DFT results

Cu3ZnAl2 in P4/mmm; r2SCAN; density of states within about 0.2 eV of the Fermi energy 0.197 states/eV per atom
Sn3ZrSSe7 in Cm; mBEEF; computed smallest direct gap 0.771 eV
D019 WCo3, +1.6% biaxial strain in the (10-10) plane, other dimensions held; r2SCAN; net spin moment 0.48 μ_B/atom
ordered InAs0.875Sb0.125 in R3, +3% uniaxial strain along [11-20], other dimensions held; SevenNet-0 (machine-learned potential); energy relative to the unstrained structure 4.674 meV atom⁻¹; tension-positive uniaxial stress 1.738 GPa
MoMnAs in P4/nmm, +3% uniaxial strain along [100], other dimensions held; PBEsol+DMFT; largest paramagnetic-state d-shell local moment at long times 3.202 μ_B; maximum equal-time d-shell moment 3.431 μ_B
wolframite-type GaTaO4, -2% biaxial strain in the (010) plane; HSE06; electron band mass 0.86 m₀
ZrSe2O6 in P-3m1, +3% biaxial strain in the (0001) plane; LDA; computed bandgap 3.67 eV
C7H8S in P21; rVV10; average volume per atom 10.1 A^3/atom
Mo16AgAu in C2/m; HSE12; density of states within about 0.4 eV of the Fermi energy 0.595 states/eV per atom
Ge6H16O4P2 in P-1; vdW-DF-cx; computed bandgap 3.14 eV
SrHfGe2O6 in F-43m; PBEsol; E_form -2.32 eV atom⁻¹
Hf5ZrSe3 in R3; r2SCAN; density 10.65 g/cm3; average distance from each atom to its closest neighbor 2.743 Å; cell length a 6.039 Å; unit-cell parameter c 18.07 Å; ⟨d⟩ from the Se site to its 6 NNs 2.749 Å
CsCaI3 in Cmcm; HSE06; E_form -1.84 eV atom⁻¹
La2STeH2 in P-3m1, +3% uniaxial strain along [1-100], other dimensions held; HSE06; electron band mass 0.32 m₀
NiNb in Pm-3m; LDA; density of states within about 0.2 eV of the Fermi energy 1.369 states/eV per atom; avg. Fermi velocity vF 3.589 10⁵ m/s
Mg2Pb3S4Se in Imm2; LDA; computed bandgap 0.65 eV
B2Al3NP4 in R3m; HSE06; E_form -0.45 eV atom⁻¹
Mo3Co4Ni5 in P4/mmm, -0.75% uniaxial strain along [110]; WC; density of states within about 0.4 eV of the Fermi energy 1.297 states/eV per atom
In2Al2NAs3 in Cmmm; HSE06 (remark: doubtful: it includes the strain energy of another functional's geometry); E_form 0.14 eV atom⁻¹
Ta5Hf2 in I4/mmm, on the lattice of Ta5Nb2; PBEsol; density of states within about 0.2 eV of the Fermi energy 1.383 states/eV per atom
YLuO3 in Pnma, +3% biaxial strain in the (100) plane; HSE06; computed smallest direct gap 5.660 eV
MgBeSi2P4 in I-4; GLLB-SC; electron band mass 0.39 m₀
BeGa2Te4 in I-4; HLE17; harmonic mean of the directional hole effective masses 0.328 m₀
BeTe in F-43m, +2.4% uniaxial strain along [110], other dimensions held; PBEsol; electron band mass 0.35 m₀
La3CoInS7 in P63, spins ferromagnetic; PBEsol; net spin moment 0.08 μ_B/atom
CdMg7S6Se2 in P3m1; HSE06; cell length a 4.072 Å; unit-cell parameter c 26.59 Å; density 2.752 g/cm3; average distance from each atom to its closest neighbor 2.469 Å; minimum first-shell coordination distance d_min of Cd 2.527 Å; maximum distance from Cd to its first-shell neighbors 2.551 Å
HfRuFeGe in F-43m, on the lattice of TiRuFeGe; r2SCAN; net spin moment 0.00 μ_B/atom
LaHI2 in R3m; HSE06+D3(BJ) (remark: doubtful); electron band mass 0.93 m₀
MgSc2Sn2 in P4/mbm; PBEsol; computed bandgap 0.00 eV
HfPdNiGa in F-43m, on the lattice of TiPdNiGa; PBEsol; B0 256 GPa
Ni2CoCuIn2 in P3m1, -1.5% biaxial strain in the (0001) plane; TM; net spin moment 0.20 μ_B/atom
ZrHf2Se6 in P-31m; MS-PBEl (remark: doubtful: it includes the strain energy of another functional's geometry); E_form -1.34 eV atom⁻¹